{"formula": "monoclinic Cu2Au2Zn7", "sg": "C2/m", "case": "neutral V_Zn, Zn-rich", "xc": "r2SCAN", "defect formation energy [eV]": 0.61}
{"formula": "CsGeTaS5", "sg": "P-1", "case": "neutral S vacancy, S-rich", "xc": "r2SCAN", "defect formation energy [eV]": 1.13}
{"formula": "hexagonal InGaO3", "case": "neutral V_O, O-rich", "xc": "r²SCAN+rVV10", "defect formation energy [eV]": 4.78}
{"formula": "AlVW2O8", "sg": "P2/c", "case": "neutral Al vacancy, Al-rich", "xc": "r²SCAN+U", "defect formation energy [eV]": 5.13}
{"formula": "orthorhombic NdNiAl4", "sg": "Cmcm", "case": "neutral V_Ni, Ni-rich", "xc": "r2SCAN", "defect formation energy [eV]": 2.12}
{"formula": "CaPd2Ag", "sg": "I4/mmm", "case": "neutral Pd vacancy, Pd-rich", "xc": "PBEsol", "defect formation energy [eV]": 0.87}
{"formula": "tetragonal Ag2CdSnTe4", "sg": "I-4", "case": "neutral V_Cd, Cd-rich", "xc": "r²SCAN+rVV10", "defect formation energy [eV]": 1.63}
{"formula": "NdCuS2", "sg": "P21/c", "case": "neutral S vacancy, S-rich", "xc": "r²SCAN+rVV10", "defect formation energy [eV]": 3.64}
{"formula": "ScIn3S6", "sg": "Pm", "case": "neutral Sc vacancy, Sc-rich", "xc": "r²SCAN+rVV10", "defect formation energy [eV]": 7.76}
{"formula": "monoclinic CaLaCoNbO6", "sg": "Pc", "case": "neutral V_O, O-rich", "xc": "r²SCAN+U", "defect formation energy [eV]": 6.37}
{"formula": "Ti2N", "sg": "P4/mmm", "case": "neutral N vacancy, N-rich", "xc": "r2SCAN", "defect formation energy [eV]": 4.02}
{"formula": "monoclinic Li4Co2Si3O10", "sg": "C2/c", "case": "neutral V_O, O-rich", "xc": "r²SCAN+U", "defect formation energy [eV]": 5.50}
{"formula": "orthorhombic CaCdSb2", "sg": "Pnma", "case": "neutral V_Cd, Cd-rich", "xc": "r²SCAN+rVV10", "defect formation energy [eV]": 0.38}
{"formula": "rhombohedral lanthanum tungsten nitride", "case": "neutral V_W, W-rich", "xc": "r2SCAN", "defect formation energy [eV]": 6.33}
{"formula": "orthorhombic Sr(N3)2 (strontium azide)", "sg": "Fddd", "case": "neutral V_N, N-rich", "xc": "r2SCAN", "defect formation energy [eV]": 0.68}
{"formula": "ZrSnTe4", "sg": "Cmc21", "case": "neutral Zr vacancy, Zr-rich", "xc": "r2SCAN", "defect formation energy [eV]": 4.64}
{"formula": "Ag4SiO4", "sg": "P42/n", "case": "neutral O vacancy, O-rich", "xc": "r2SCAN", "defect formation energy [eV]": 3.30}
{"formula": "triclinic Mn2FeWO6", "sg": "P1", "case": "neutral V_O, O-rich", "xc": "r²SCAN+U", "defect formation energy [eV]": 5.15}
{"formula": "monoclinic ZrSi2O6", "sg": "C2/c", "case": "neutral V_Zr, Zr-rich", "xc": "r2SCAN", "defect formation energy [eV]": 16.40}
{"formula": "orthorhombic LiCo2Ni5", "sg": "Fmm2", "case": "neutral V_Ni, Ni-rich", "xc": "r2SCAN", "defect formation energy [eV]": 1.49}
{"formula": "rhombohedral Pd3CuGa4", "sg": "R3", "case": "neutral V_Pd, Pd-rich", "xc": "r2SCAN", "defect formation energy [eV]": 1.67}
{"formula": "hexagonal MoSe2 (molybdenum diselenide)", "sg": "P6_3/mmc", "case": "neutral V_Se, Se-rich", "xc": "HSE06+D3", "defect formation energy [eV]": 3.25}
{"formula": "monoclinic BiInO4", "sg": "P2_1/c", "case": "neutral V_O, O-rich", "xc": "r2SCAN", "defect formation energy [eV]": 0.98}
{"formula": "tetragonal MnRh4", "sg": "I4/m", "case": "neutral V_Rh, Rh-rich", "xc": "r2SCAN", "defect formation energy [eV]": 1.88}